DFT results

Q: What does r²SCAN molecular dynamics give for the recoil ejection of F from the surface of Si(111) with one chemisorbed fluorine atom on every atop site (momentum imparted along the outward normal to the topmost atom, F, held to the surface by 1 F-Si bond, 1.15 nm² surface cell at 0 K) (remark: not checked against measurements)?
A: The estimated outward kinetic energy Ek retained by the fluorine atom after ejection by a recoil of 6.78 eV is 0.16 eV and the estimated outward kinetic energy Ek retained by the fluorine atom after ejection by a recoil of 8.312 eV is 1.99 eV.